gaseous CoOI, name: iodooxocobalt by binary-encounter-Bethe (BEB) theory on G0W0 levels//ωB97X-D3(BJ) (remark: not checked against measurements) -> 10 eV total electron ionisation (EI) cross-section 0.00199 Å², 12 eV total electron ionisation (EI) cross-section 0.773 Å², 15 eV total electron ionisation (EI) cross-section 2.37 Å², 20 eV total electron ionisation (EI) cross-section 4.65 Å², 30 eV total electron ionisation (EI) cross-section 7.50 Å², 50 eV total electron ionisation (EI) cross-section 9.61 Å²
gaseous SnCl2(OEt), name: dichloro(ethoxo)tin by G0W0@ωB97X-D3(BJ)//ωB97X-D3(BJ) (remark: not checked against measurements) -> E_B of occupied level 19 (numbered from the HOMO, degenerate levels grouped) 17.2 eV, E_B of occupied level 20 (numbered from the HOMO, degenerate levels grouped) 20.8 eV, E_B of occupied level 21 (numbered from the HOMO, degenerate levels grouped) 24.4 eV, E_B of occupied level 22 (numbered from the HOMO, degenerate levels grouped) 24.8 eV, E_B of occupied level 23 (numbered from the HOMO, degenerate levels grouped) 25.1 eV, E_B of occupied level 24 (numbered from the HOMO, degenerate levels grouped) 30.6 eV
reaction Rh(EtCp)(cod)* → Rh(cyclo[C(CHCH3)CHCHCHCH])(cod)* + H* on Rh(111) precovered with 10.2 H per nm², 1.57 nm² cell, cod: 1,5-cyclooctadiene by RPBE//rev-vdW-DF2 (remark: the reactant is unbound in this method, so this means little) -> E_TS − E_IS, with the adsorbed reactant as initial state 0.86 eV
(-111) facet of monoclinic HfO₂, bare before replacement of O by 2 F at 3.1 nm⁻², recoil ejection of HfF from the surface, HfF with its bridging ligands kicked collectively along the outward normal, 4 Hf–O + 2 Hf–F + 1 F–Hf bonds to the surface, Hf depth 1.78 Å below the top atom, cell area 1.31 nm², 0 K by r2SCAN -> mean Hf–O anchoring bond length, pre-kick 2.08 Å, mean Hf–F anchoring bond length, pre-kick 2.27 Å, fluorine–hafnium bond length to the surface before the kick 2.15 Å, d_Hf–F (intragroup, before kick) 2.10 Å, sum of Bader charges over the group's atoms prior to recoil 1.96 e, Bader partial charge on the recoil hafnium atom before it is kicked 2.70 e
In-Ga-Zn oxide (amorphous, 5:1:6 metal atomic ratio), Zn atom (neighbours O at 1.84, 1.87 and 1.93 Å; nearest metal Zn at 3.01 Å; 2.29 Å from the defect) at an O vacancy (charge +2; the missing O was bonded to 4 Zn; nearest metals Zn at 2.0 Å, Zn at 2.1 Å, Zn at 2.1 Å, Zn at 2.3 Å and Ga at 3.3 Å) by r2SCAN (remark: not checked against measurements; a learned potential made the glass; without the cell's charged background, about 0.2 eV higher per unit of positive charge; with the core hole its sign may differ) -> initial-state Zn 1s core-level binding energy shift relative to the Zn average in the defect-free film 1.33 eV, Zn 1s binding energy shift in the initial-state approximation, relative to the same atom without the defect 1.28 eV
magnesium monoxide, boron–lithium defect pair (B_{Mg}–Li_{Mg}), charge +1, spin 1/2, about Cs symmetry, nucleus: O with 6 Mg at 2.09 to 2.13 Å, 2.94 Å from the atom with the most spin, mean of 2 alike by DD-PBE0 on HSE06 geometries (remark: HSE06, which gave the structure, may spread the hole too far) -> isotropic ¹⁷O HFCC -2.21 MHz, anisotropic part b of the ¹⁷O hyperfine interaction (A∥ = a_iso + 2b) -4.24 MHz, nuclear quadrupole coupling constant of ¹⁷O -0.65 MHz, local spin population from Voronoi analysis 0.022 electrons
product complex of the gas-phase ligand exchange Ir(CH2CHCHCH2)Cp + Al(CH3)3 → Ir(CH2CHCHCH2)(CH3) + Al(CH3)2Cp, singlet state by ωB97M-V//ωB97X-D3(BJ) (remark: not checked against measurements) -> relative enthalpy at 298 K (vs. separated reactants) 30.4 kJ mol⁻¹
Si(100)-(2×1) with H-Si-Si-H surface dimers, reaction Si-H* + Sb(OEt)3 → Si-Sb(OEt)2* + EtOH (ligand exchange on a hydrogen-ended surface), 1.18 nm² surface cell by rev-vdW-DF2//r²SCAN+rVV10 (remark: not checked against measurements) -> barrier height referenced to the adsorbed state 0.80 eV, saddle-point energy relative to the separated reactants 0.26 eV, reverse barrier height with respect to the products in their adsorbed state 0.17 eV
a-InGaO (In:Ga = 1:5), O atom (bonded to 3 Ga at 1.84 to 1.95 Å) (the higher in coupling of 2 such), pristine, quenched model 7 by HSE06 on r²SCAN geometries (remark: such values missed their lab check; a learned potential made the glass) -> ¹⁷O quadrupole coupling constant (C_Q) 5.57 MHz
O diffusion along the Σ7 (111) twist grain boundary in fcc Cu by PBEsol (remark: the same calculation in r2SCAN missed its lab check) -> energy change on segregation from the lowest-energy site in bulk Cu (negative if energetically favourable) -0.80 eV
Si₃H₈* → SiH₃SiH₂SiH₂* + H* on the Si-terminated NbSi₂(10-12) surface with 7.8 CH₃O/nm² preadsorbed, surface cell area 1.53 nm² by r²SCAN+rVV10//rev-vdW-DF2 (remark: the same calculation in rev-vdW-DF2 missed its lab check on clean surfaces' barriers; the surface itself rearranges; the layer rearranges into a higher form than its reference, and a lower one may exist; the barrier may be too high, as the path starts above the reactants' lowest state) -> reverse activation barrier from the separately adsorbed products 1.75 eV
(0001)-oriented wurtzite Al₀.₆₇Sc₀.₃₃N between shorted (110)-oriented molybdenum electrodes, 8 cation planes thick, ordered alloy with zigzag chains of the rarer cation, bcc Mo strained to fit the film, abrupt single-domain model, with Al in place of all the outermost cations at its top interface, polarized away from the top interface by r²SCAN+rVV10 (remark: not checked against measurements) -> shift in the top-electrode electron injection barrier, referenced to the stoichiometric interface -0.07 eV
O vacancy near the interface of SiO₂ on polar 4H-SiC surfaces, 1.2 Å into the amorphous SiO2 from interface 2, the C face, (000-1), of 4H-SiC against SiO2, total charge 0, reaction: among the atoms of Si-Si + H2, a step that breaks H-H and forms Si-H and Si-H by r2SCAN (remark: one path at one site in one model; not checked against measurements) -> IS energy referenced to the separated reactants, neutral site and gas-phase H₂ -0.02 eV, relative energy of the final state (zero: separated neutral site and H₂ gas molecule) -2.04 eV
cyclo[C(CH₃)(SiI₃)CHCHCHCH]* on ZrSi₂(021), Si termination, indexed with c < a < b by r²SCAN+rVV10//rev-vdW-DF2 (remark: the same calculation in rev-vdW-DF2 missed its lab check on binding energies) -> adsorption Gibbs free energy ΔG_ads(T, p) at T = 200 °C and p = 10 Pa, harmonic approximation 0.16 eV, adsorption Gibbs free energy ΔG_ads(T, p) at T = 300 °C and p = 10 Pa, harmonic approximation 0.49 eV, adsorption Gibbs free energy ΔG_ads(T, p) at T = 400 °C and p = 10 Pa, harmonic approximation 0.81 eV
transition state of the gas-phase protolysis MoHCp(CO)3 + N2H4 → Mo(NH2NH)Cp(CO)3 + H2, reaction path with 2S+1 = 1 by ωB97X-D3(BJ) -> forming H-H bond distance 0.93 Å, forming-bond H-H bond order (Mayer) 0.52
In-Ga-Zn oxide (amorphous, 1:3:2 metal atomic ratio), Ga atom (bonded to 4 O; to 5 O without the defect; 2.97 Å from the defect) at interstitial H (charge -1; as H on metal; nearest metals Zn at 1.7 Å, Zn at 1.7 Å, Ga at 2.6 Å, Ga at 3.0 Å and Zn at 3.6 Å) by LAK on r²SCAN geometries (remark: such values missed their lab check; a learned potential made the glass; usually not the lowest form at this charge) -> quadrupole interaction constant C_Q of the ⁷¹Ga nucleus -20.2 MHz
α-cristobalite SiO2(101) with 4.9 single silanols per nm², etch step (*O)SnF3 + HF(g) → *OH + SnF4(g) (HF breaking the last Sn-O back bond; once the site has reacted with 2 HF; Sn in place of the reacting Si atom; the site also has a dative bond to *OH), 1.63 nm² cell by transition-state theory on rev-vdW-DF2//r²SCAN+rVV10 (remark: r2SCAN+rVV10 missed its lab check on barriers; the products lie above the transition state) -> log₁₀[r(1 Torr, 25 °C)/s⁻¹] for reaction from the gas phase (r per free site) -2.0, log₁₀[r(1 Torr, 250 °C)/s⁻¹] for reaction from the gas phase (r per free site) -0.2, log₁₀[r(1 Torr, 600 °C)/s⁻¹] for reaction from the gas phase (r per free site) 0.9, log10 of the elementary-step rate constant in s⁻¹ from the adsorbed state at T = 25 °C -1.5, log10 of the elementary-step rate constant in s⁻¹ from the adsorbed state at T = 250 °C 4.5, log10 of the elementary-step rate constant in s⁻¹ from the adsorbed state at T = 600 °C 7.7
β-Si₃N₄(0001) with NH₂ and NH coverages of 6.0 and 6.0 nm⁻², band of the symmetric N-H stretch of NH2 bonded to Si (one mode per cell) at the reacting site after the step Ru(chd)(CO)3 → Ru(chd)(CO)2* + CO (chd = 1,3-cyclohexadiene), cell area 1.5 nm² by r²SCAN+rVV10 (remark: the product may have lower forms) -> average length of the bonds undergoing the stretching vibration 1.014 Å, Cartesian interatomic force constant along the bond 41.2 eV/Å²
amorphous Ga-Zn oxide (Ga:Zn = 5:1), O atom (bonded to 3 Ga; 2.95 Å from the defect) at an O vacancy holding one H (charge +1; as H on metal; the missing O was bonded to 3 Ga; nearest metals Ga at 1.7 Å, Ga at 1.8 Å, Ga at 2.6 Å, Ga at 3.3 Å and Ga at 3.4 Å) by LAK on r²SCAN geometries (remark: such values missed their lab check; a learned potential made the glass; includes a lasting rearrangement of the glass) -> ¹⁷O quadrupole coupling constant (C_Q) 5.69 MHz
TaN (P-6m2), (01-12) surface, WC-type structure, 16.3 Å slab, relaxed in the 1×1 cell, cut between atomic planes 0.42 Å apart, with N outermost on one side and Ta on the other, on the side cut with Ta outermost, for the Ta atom 1.10 Å below the outermost atom by r2SCAN (remark: r2SCAN probably overstates the clean faces' magnetism) -> vertical shift from the bulk lattice site (positive towards the vacuum) 0.04 Å, magnitude of the lateral shift from the unrelaxed bulk position 0.01 Å, Bader charge 1.12 e, closest Ta-N contact 2.205 Å, site-resolved magnetic moment 0.02 μB
polar Pca2₁ phase of Hf₀.₅Zr₀.₅O₂ with 3.12 cat.% Zn and compensating vacancies on 1.56% of O sites, (111) film, -2% biaxial strain, one Zr₁₆Hf₁₅ZnO₆₃ SQS, lowest-barrier unconstrained switching path found, 32 f.u. by HSE06 on r²SCAN+rVV10 geometries -> computed energy band gap (at the transition state) 5.3 eV
aqueous [Co(C3H4N2)2(OH)(H2O)3]⁺, octahedral, quartet, ligand bound by 2 ring N, protonated at ring N ×2; ligand, in any protonation state: pyrazole by ωB97M-V/SMD//B3LYP-D4 with no outer waters -> q_IAO(Co) 1.37 e, mean intrinsic atomic orbital charge per pyrazole ligand 0.08 e, average net charge per water ligand from IAO population analysis 0.07 e, q_IAO(OH ligand) -0.76 e, q_IAO(most positive H) 0.429 e, Co spin population 2.77
h-boron nitride, magnesium–magnesium defect pair (Mg_{B}–Mg_{B}), at the measured lattice, charge -1, spin 1/2, about C1 symmetry, nucleus: N with 2 B at 1.40 Å and 1 Mg at 1.94 Å, 2.73 Å from the atom with the most spin by HSE06 (remark: this charge is never the stable one) -> spin-up minus spin-down p occupation in the atom's PAW sphere 0.038 electrons
Ru(cymene)(chd)/purge/HCOOH/purge sequence for thermal ALD of Ru on Ru(0001), doses: 10 Pa for 2 s then 100 Pa for 10 s, with 5 s purges, chd: 1,3-cyclohexadiene, cymene: p-cymene by a mean-field microkinetic model on r²SCAN+rVV10//rev-vdW-DF2 (worse than guessing on published processes) (remark: this model missed its lab check; the model has no sink for the precursor's carbon, so any that stays limits growth; no growth of Ru, with solid C favoured; that may be false, as this functional puts deposition too far uphill) -> net growth per cycle of ruthenium at a deposition temperature of 300 °C 0.0055 atoms/nm²
Ta(NMe2)5 adsorbed on bare Cu2O(111), intact molecule, surface coverage 0.81 nm^-2 by r²SCAN+rVV10 -> q_ads (Bader, net) 0.12 e, E_vac(after adsorption) − E_vac(before adsorption) -1.07 eV
In-Ga-Zn oxide (amorphous, 2:3:1 metal atomic ratio), O atom (bonded to 1 In, 2 Ga and 1 Zn; 2.79 Å from the defect) at an O vacancy with one H 4.2 Å away (charge -1; as H on metal; the missing O was bonded to 2 In and 2 Ga; the metals nearest to the vacant site are In at 1.6 Å, Zn at 1.8 Å, Ga at 1.9 Å, Ga at 3.1 Å and Ga at 3.6 Å) by r2SCAN (remark: such values missed their lab check; a learned potential made the glass; it may ionize in a larger cell; metals trap two of the electrons, and in HSE06 such forms are almost never as stable as charge +1) -> ¹⁷O quadrupole coupling constant (C_Q) -3.21 MHz, asymmetry parameter η of the electric field gradient tensor 0.24
amorphous In-Zn oxide (In:Zn = 1:5), In atom (neighbours O at 2.03, 2.10, 2.12 and 2.20 Å; nearest metal Zn at 2.86 Å; 1.77 Å from the defect) with the most spin in its sphere at an O vacancy with one H 3.3 Å away (charge 0; as H on metal; the missing O was bonded to 4 Zn; the metals nearest to the vacant site are In at 1.8 Å, Zn at 2.0 Å, Zn at 2.1 Å, In at 2.5 Å and Zn at 3.4 Å) by LAK on r²SCAN geometries (remark: a learned potential made the glass; it may ionize in a larger cell; this form is never the stable one in HSE06) -> N_s↑ − N_s↓ in the atom's PAW sphere 0.034 electrons, on-site p spin magnetisation within the PAW radius 0.063 electrons, d contribution to the atomic spin moment inside the PAW sphere 0.013 electrons
hydroxylated monoclinic ZrO2(-111), with 4.5 bridging OH per nm², O atom (bonded to C and Hf, and to Zr of the surface) of intact adsorbed Hf(MeCp)2Me(OMe), coverage 0.75 per nm² by HSE06 ΔSCF on r²SCAN+rVV10 geometries (remark: its lab check passed, but had no case like this) -> O 1s BE (vs. E_vac of the adsorbate-free surface, one-point calibration to experiment) 535.75 eV, O 1s binding energy shift relative to the substrate peak 1.12 eV
MoOCl₂/Mo₃Si(110) (Si-terminated, Si precoverage 17.7 nm⁻²), surface cell area 1.35 nm² by r²SCAN+rVV10//rev-vdW-DF2 (remark: the same calculation in rev-vdW-DF2 missed its lab check on clean surfaces; the search may have missed a lower arrangement of the layer) -> adsorption energy ΔE_ads (exothermic negative) -3.57 eV
cyclopentadienyl complex Al(N(CH₃)₂)2Cp adsorbed on the Al-terminated (100) surface of NiAl by detailed balance with unit sticking on r²SCAN+rVV10//rev-vdW-DF2 (remark: the same calculation in rev-vdW-DF2 missed its lab check on binding energies; an adsorbate's ring lies on the surface, and has nearly left its metal) -> base-10 logarithm of the desorption rate constant in s⁻¹ at 200 °C -25.4, base-10 logarithm of the desorption rate constant in s⁻¹ at 300 °C -16.9, base-10 logarithm of the desorption rate constant in s⁻¹ at 400 °C -11.0
amorphous Al₂O₃ bearing 7.2 OH groups per square nanometer, N atom (bonded to 2 C and Hf; accepting an H bond from O; one of 4 alike) of intact adsorbed Hf(NEt2)4, coverage 0.45 × 10¹⁴ cm⁻² by r²SCAN ΔSCF on r²SCAN+rVV10 geometries (remark: not checked against measurements; one small patch, and a learned potential made the glass; the surface is metastable, as it has a lower form; at best metastable, as a reacted form is lower) -> N 1s XPS chemical shift relative to N bonded to 2 C and Hf in gaseous TDEAH, Hf(NEt2)4 -0.79 eV, initial-state part of the N 1s shift (relative to N bonded to 2 C and Hf in gaseous Hf(NEt2)4) -0.26 eV, final-state (screening) part of the N 1s shift (relative to N bonded to 2 C and Hf in gaseous Hf(NEt2)4) -0.53 eV
gallium monoarsenide, silicon–lithium defect pair (Si_{As}–Liᵢ), charge 0, atom: Ga with 1 Si at 2.42 Å, 3 As at 2.46 to 2.52 Å and 1 Li at 2.80 Å, 2.4 Å from the defect by PBEsol ΔSCF on r²SCAN geometries (remark: such values missed their lab check, which had only other elements; one k-point can split like atoms by about 0.3 eV) -> Ga 2p core-electron binding energy shift (ΔCEBE) relative to the pristine lattice -0.23 eV